Calculated properties

When Zn occupying Ru sites at a symmetric tilt boundary in CsCl-type RuAl (Σ = 5, boundary plane (310), tilt axis [001]) (1.18 solute atoms/nm²) is calculated with DFT (r2SCAN) (remark: not checked against measurements), the segregation energy from the same sort of site in bulk RuAl (negative if bound) (most stable site) is -0.52 eV.